{"formula": "MoRu2Zn", "sg": "Fm-3m", "xc": "r²SCAN+SOC", "calculated Eg [eV]": 0.00}
{"formula": "ZnGa2GeO6", "sg": "No. 187", "xc": "HSE06", "calculated Eg [eV]": 0.00}
{"formula": "Ca4TeSF4", "sg": "No. 65", "xc": "GLLB-SC", "calculated Eg [eV]": 4.57}
{"formula": "Au5Zn", "sg": "No. 189", "xc": "HSE06", "calculated Eg [eV]": 0.00}
{"formula": "K2CdTiO4", "sg": "No. 82", "case": "+2.25% shear, axes [001] and [110]", "xc": "evGW0@PBEsol", "calculated Eg [eV]": 4.83}
{"formula": "AgCuHgGeSe4", "sg": "No. 40", "case": "under uniaxial strain of -1.2% in the [100] direction", "xc": "HSE06", "calculated Eg [eV]": 0.00}
{"formula": "Mo5Ge3", "sg": "No. 140", "case": "+1.5% strain along [001], no Poisson relaxation", "xc": "HISS", "calculated Eg [eV]": 0.00, "expt.": "unstrained Mo5Ge3 (I4/mcm): band gap = 0 eV (metallic, no gap)"}
{"formula": "InGa3N2As2", "sg": "No. 8", "case": "at 3 GPa", "xc": "rSCAN", "calculated Eg [eV]": 0.00}
{"formula": "Mg2V2O7", "sg": "No. 2", "xc": "r²SCAN", "calculated Eg [eV]": 3.11}
{"formula": "Hf2MoIn", "sg": "No. 123", "xc": "WC", "calculated Eg [eV]": 0.00}
{"formula": "PuSi", "sg": "No. 216", "xc": "HSE06", "remark": "not the ground state", "calculated Eg [eV]": 0.00}
{"formula": "C9H8BrNS", "sg": "No. 2", "xc": "rVV10", "calculated Eg [eV]": 1.83}